According to r2SCAN, the CuIn2PSe2 (001) surface (I-4m2, #119) has a surface formation energy of 0.25 J m⁻².